Computed values

Crystal  Space group  Case  Functional  Remark  Result  lab value
orthorhombic Ge5Sn  Imm2  -  GFN1-xTB (tight binding)  -  V/N 25.4 Å³/atom  -
Ni3Pd  Pmmn  -  PBEsol  -  density of electronic states g(E) within roughly 0.2 eV on either side of the Fermi level 2.053 states/eV per atom; spin polarisation of the electronic states near the Fermi level -82.36 %; maximum spin magnetic moment on a single atom 0.719 μB  -
cubic Cd4Te3Se  P-43m  (111) in-plane biaxial strain of -3%  LDA  -  a 6.257 Å; ρ_calc 6.193 g/cc; average nearest-neighbour interatomic distance 2.659 Å; minimum first-shell distance around Se 2.612 Å; maximum distance from Se to its first-shell neighbors 2.613 Å; out-of-plane strain ε⊥ for the (111) orientation 2.707 %  -
orthorhombic Hf3TiO8  Cmmm  -  SCAN  -  calculated band gap 2.08 eV  -
CoAgCu2  Pmm2  -0.8% uniaxial strain along [001]  PBEsol  -  a 2.567 Å; cell length b 4.244 Å; cell parameter along the c axis 4.596 Å; ρ_calc 9.747 g/cc; average nearest-neighbour interatomic distance 2.528 Å; minimum first-shell distance around Co 2.548 Å  -
trigonal Sn3SSe2  P-3m1  external pressure of 1.5 GPa  PBE  doubtful: the gap is so narrow that the bands may be crossed or inverted  calculated smallest valence-to-conduction band gap at the same k-point 0.047 eV  -
orthorhombic Ti2CN  Pmmn  +1.6% uniaxial deformation along [010], cell otherwise fixed  r²SCAN  -  average nearest-neighbour interatomic distance 2.133 Å; minimum first-shell distance around N 2.151 Å; maximum distance from N to its first-shell neighbors 2.173 Å  -
orthorhombic WTiO4  Cmmm  -  PBE  -  V/N 11.1 Å³/atom  -
alpha-quartz germanium dioxide  P3221  -  GW (G₀W₀@PBE)  -  calculated band gap 5.97 eV  band gap = 6.6 eV (hexagonal, quartz type)
tetragonal InMn2AlSn2  P4mm  non-spin-polarized  PBEsol  -  density of electronic states g(E) within roughly 0.4 eV on either side of the Fermi level 1.213 states/eV per atom  -
kalsilite KAlSiO4  P31c  under biaxial strain of -3% in the (0001) plane, other dimensions fixed  HSE06@PBE  -  calculated band gap 6.55 eV  -
DyFe4Sb12  Im-3  -  PBE  -  E_form -0.16 eV/atom  -